compound & space group & system & theory & remark & result \\
\hline
Cu2FeAlO4 (10-10) surface & P-3m1, #164 & 4.9 Å slab & r2SCAN & - & largest local spin magnetic moment μ_spin 3.868 μ_B \\
FeAl5 & P2_1/m, #11 & neutral aluminum vacancy (site 3 of 4), in the iron-rich limit, using a cell of 36 atoms & HSE06 & doubtful: it includes the strain energy of another functional's geometry & energy of formation 1.4 eV \\